Computed values

orthorhombic CrHTi (space group Amm2) | PBEsol | formation energy: -0.11 eV atom⁻¹
monoclinic B2InN3 (space group Cm) | PET-MAD-S 1.6 (machine-learned potential) | formation energy: -0.50 eV atom⁻¹
hexagonal GeMnPd (space group P-62m) | PBE (remark: doubtful: it includes the strain energy of another functional's geometry) | formation energy: -0.23 eV atom⁻¹
BiSbSe3 (space group R3m) | revPBE+D3(BJ) (remark: doubtful: it includes the strain energy of another functional's geometry) | formation energy: -0.33 eV atom⁻¹
monoclinic CN2NbTaV (space group Pm) | PBEsol | formation energy: -0.87 eV atom⁻¹
α-cristobalite O2Si (space group P41212) | PBEsol (remark: doubtful: it includes the strain energy of another functional's geometry) | formation energy: -2.77 eV atom⁻¹ [experiment: formation enthalpy -909.5 kJ/mol, or -3.142 eV/atom (α-cristobalite, 298 K)]
trigonal GaInNSb (space group P3m1) | LDA (remark: doubtful: it includes the strain energy of another functional's geometry) | formation energy: 0.03 eV atom⁻¹
ScTaFeCo (space group P4mm) | PBE | formation energy: -0.25 eV atom⁻¹
monoclinic NiPdSi2 (space group P21) | PET-OMat-S (machine-learned potential) | formation energy: -0.34 eV atom⁻¹
monoclinic ordered In0.75Ga0.25Se (space group Pm) | PBE+D3 (remark: doubtful: it includes the strain energy of another functional's geometry) | formation energy: -0.54 eV atom⁻¹
rhombohedral GeN8Si3Zr2 (space group R-3m) | PBEsol | formation energy: -0.95 eV atom⁻¹
Hf2SSe3Sn2Te4, free-standing 2D crystal | PET-OMat-S (machine-learned potential) | formation energy: -0.61 eV atom⁻¹